[r2SCAN] AlZn2PtSr (Imm2): ρλ along the worst axis = 26.6 ×10⁻¹⁶ Ω m²
[r2SCAN] AlCa2Ge (Amm2): ρλ along the worst axis = 100 ×10⁻¹⁶ Ω m²
[r2SCAN] Fe8Cr4Y (I4/mmm): ρλ along the worst axis = 19.7 ×10⁻¹⁶ Ω m², transport spin polarization = 30 %
[r2SCAN] Mn2YbSi2 (I4/mmm): ρλ along the worst axis = 30.0 ×10⁻¹⁶ Ω m²
[r2SCAN] RhRu3La2Ge4 (P-4m2): ρλ along the worst axis = 24.9 ×10⁻¹⁶ Ω m²
[r2SCAN] Ba2NiZnN (P4/mmm): ρλ along the worst axis = 34.0 ×10⁻¹⁶ Ω m²
[r2SCAN] Fe2Ca2C3 (C2/m): ρλ along the worst axis = 44.7 ×10⁻¹⁶ Ω m²
[r2SCAN] CoBiS2 (R-3m): ρλ along the worst axis = 380 ×10⁻¹⁶ Ω m²
[r2SCAN+rVV10] ordered La2AsTe0.5Se0.5 (P2/m): ρλ along the worst axis = 25.1 ×10⁻¹⁶ Ω m²
[r2SCAN] AuNiLa3 (C2/m): ρλ along the worst axis = 38.9 ×10⁻¹⁶ Ω m², transport spin polarization = -13 %
[r2SCAN] Fe7Cr (I4/mmm): ρλ along the worst axis = 18.1 ×10⁻¹⁶ Ω m², transport spin polarization = 7 %
[r2SCAN] Zr5Ru4Rh (P4/mmm): ρλ along the worst axis = 20.8 ×10⁻¹⁶ Ω m²
[r2SCAN] Ga5ZnCo2 (P4_2/m): ρλ along the worst axis = 63.8 ×10⁻¹⁶ Ω m², transport spin polarization = 96 %
[r2SCAN] Cu5Mn (Cmmm): ρλ along the worst axis = 9.73 ×10⁻¹⁶ Ω m², transport spin polarization = 43 %
[r2SCAN] Sr2CuAu4Ge3 (P-4m2): ρλ along the worst axis = 29.4 ×10⁻¹⁶ Ω m²
[r2SCAN] Pd6BaSb4 (P-6m2): ρλ along the worst axis = 21.5 ×10⁻¹⁶ Ω m²